Simulation summary

When hexagonal Sr$_{3}$Ca$_{3}$As$_{4}$P$_{2}$ (P$\bar{6}$2m, #189) is calculated with DFT (PBEsol), the Debye temperature Θ$_{D}$ from the average sound velocity is 298.6 K.
We ran DFT (PBEsol) on rhombohedral PtFe$_{2}$Ni (R$\bar{3}$m, #166) (remark: without LO-TO splitting) and found that its highest Γ-point phonon frequency is 268 cm-1.
We ran HSE12+SOC on orthorhombic SrMgAuSiGe (C222$_{1}$, #20) and found that its mean atomic volume is 20.9 Å^3/atom.
When orthorhombic ordered BeCdSe$_{0.5}$Te$_{1.5}$ (Fmm2, #42) is calculated with optPBE-vdW, the mean atomic volume is 27.7 Å^3/atom.
When NbIn2 (P4/mmm) is calculated with r2SCAN meta-GGA, the DOS within ~0.2 eV of E$_{F}$ is 0.338 states/eV per atom, the mean Fermi speed is 6.270 10⁵ m/s, the Drude plasma energy ħω_p averaged over directions is 4.248 eV, the free-carrier plasma energy in the ab plane is 5.031 eV, the ħω_p,c is 1.876 eV and the orientation-averaged ρλ product is 19.33 10⁻¹⁶ Ω m².
When ilmenite-type zinc tin trioxide ((0001) in-plane biaxial strain of +3%, no out-of-plane cell relaxation) is calculated with DFT (PBEsol) (remark: without LO-TO splitting), the highest Γ-point phonon frequency is 558 cm-1.
We ran HSE06 hybrid DFT on tetragonal Ca$_{4}$AsTe$_{2}$Cl (I4/mmm, #139) (in the Ca$_{4}$SbTe$_{2}$Cl lattice) and found that its calculated bandgap energy is 2.41 eV.
We ran DFT-LDA on cubic Cu$_{3}$AgBr$_{4}$ (P$\bar{4}$3m, #215) and found that its mean atomic volume is 22.8 Å^3/atom.
When cubic YIr$_{4}$In (F$\bar{4}$3m, #216) is calculated with vdW-DF-cx, the DOS within ~0.2 eV of E$_{F}$ is 1.057 states/eV per atom.
We ran rev-vdW-DF2 on rhombohedral Ni$_{5}$AuSn$_{6}$ (R$\bar{3}$, #148) (under 12 GPa pressure) and found that its mean atomic volume is 16.6 Å^3/atom.
We ran PBEsol0+SOC on trigonal ordered ZnS$_{0.5}$Te$_{0.5}$ (P3m1, #156) and found that its calculated minimum direct band gap is 1.488 eV.
We ran r2SCAN+SOC on RbAgNa2SeS (Imm2) and found that its mean atomic volume is 26.2 Å^3/atom.
We ran r2SCAN meta-GGA on CdHg5S4Te2 (P3m1) and found that its D$_{calc}$ is 7.176 g/cm3, its average nearest-neighbor distance ⟨d$_{NN}$⟩ is 2.625 Å, its a is 4.338 Å, its unit-cell edge length c is 21.28 Å and its ⟨d⟩ from the Hg site to its 4 NNs is 2.679 Å.
When monoclinic ordered HfS$_{0.5}$Se$_{0.5}$Te (Pm, #6) is calculated with rVV10, the bulk elastic modulus is 32 GPa.
We ran HSE06 hybrid DFT on Ca2Rh3As (R-3m) and found that its DOS within ~0.2 eV of E$_{F}$ is 0.377 states/eV per atom.
When rhombohedral SrHfF$_{6}$ (R$\bar{3}$m, #166) is calculated with r2SCAN meta-GGA, the softest optical mode frequency at q = 0 (negative if unstable) is -68.71 cm-1, the orientationally averaged electronic relative permittivity ε$_{r}$,∞ is 2.297, the n$_{∞}$ (orientational average) is 1.516 and the refractive index difference n$_{e}$ − n$_{o}$ is 0.027.